Computed values

Ni2MnFe (No. 187), superlattice with 1/1 periodicity | PBEsol | formation energy per atom 0.04 eV per atom
Li2ClBr (No. 26) | LDA | formation energy per atom -1.96 eV per atom
Ga2AlBP4 (No. 6) | PET-OMAD-S (machine-learned potential) | formation energy per atom -0.31 eV per atom
HfTiSiGe (No. 47), superlattice with 1/1 periodicity | PBEsol | formation energy per atom -0.53 eV per atom
WSeTe, sheet | rSCAN (remark: doubtful: it includes the strain energy of another functional's geometry) | formation energy per atom -0.30 eV per atom
MoSeTe, isolated sheet | revTPSS (remark: doubtful: it includes the strain energy of another functional's geometry) | formation energy per atom -0.48 eV per atom
SnGeSeTe (P4mm) | PBEsol | formation energy per atom -0.25 eV per atom
Tl2AlGaSe2Te2 (No. 160), superlattice with 1/1 periodicity | TPSS (remark: doubtful: it includes the strain energy of another functional's geometry) | formation energy per atom -0.24 eV per atom
Al2SbAs (P-4m2), 2 + 2 superlattice | LDA | formation energy per atom -0.32 eV per atom
PdCoGeSi (No. 6) | r2SCAN (remark: doubtful: it includes the strain energy of another functional's geometry) | formation energy per atom -0.28 eV per atom
tetragonal MoSi2 | LAK (remark: doubtful: it includes the strain energy of another functional's geometry) | formation energy per atom -0.38 eV per atom [lab value: formation enthalpy = -31.48 kcal/mol (298 K)]
Ge4S2TeSe (Pm), 3 + 3 superlattice | r2SCAN (remark: doubtful: it includes the strain energy of another functional's geometry) | formation energy per atom -0.14 eV per atom
PdPtGeSi (No. 6), superlattice with 1/1 periodicity | revPBE (remark: doubtful: it includes the strain energy of another functional's geometry) | formation energy per atom -0.50 eV per atom
Fe2Sb2PS (No. 6) | TPSS (remark: doubtful: it includes the strain energy of another functional's geometry) | formation energy per atom -0.24 eV per atom
La4BiSbO4 (No. 123), superlattice with 1/1 periodicity | MS2 (remark: doubtful: it includes the strain energy of another functional's geometry) | formation energy per atom -2.84 eV per atom
RuFe2 (No. 69) | PBE | formation energy per atom 0.17 eV per atom
FeCoPdNi (No. 160) | PET-OMat-S (machine-learned potential) | formation energy per atom 0.05 eV per atom
SnPtSSeTe2 (P3m1), 1 + 1 superlattice | PBE+D3(BJ) | formation energy per atom -0.31 eV per atom
CuGaSeS (No. 24), superlattice with 3/3 periodicity | PBE | formation energy per atom -0.52 eV per atom
ZrTaGe2Si2 (No. 3), superlattice with 2/2 periodicity | PBE | formation energy per atom -0.42 eV per atom
TiNbCo2Pt2Al2 (No. 47), superlattice with 2/2 periodicity | r2SCAN | formation energy per atom -0.53 eV per atom
chalcopyrite AgAlS2 | PBEsol+D3 (remark: doubtful: it includes the strain energy of another functional's geometry) | formation energy per atom -0.84 eV per atom
Sn2Pb2Se2TeS (No. 123), superlattice with 1/1 periodicity | r2SCAN | formation energy per atom -0.46 eV per atom
V2GaN (P63/mmc) | SCAN (remark: doubtful: it includes the strain energy of another functional's geometry) | formation energy per atom -0.86 eV per atom